Calculations on Ni3Pd3Sn2 (Pmm2) with DFT (PBEsol) yield a density of states within about 0.2 eV of the Fermi level of 0.552 states/eV per atom.
With r2SCAN meta-GGA, we obtain for a nanosheet of GeS (strained -1.2% along both in-plane axes) a calculated smallest direct gap of 1.945 eV.